Compound & Symmetry & Theory & Remark & Enthalpy of mixing ΔH$_{mix}$ from the P63/mmc end members CaTe and ZnTe [meV atom⁻¹] \\
\hline
CaZn$_5$Te$_6$ & P-31m & AM05 & doubtful: the cell and its end members may not have kept one structure & 40.91 \\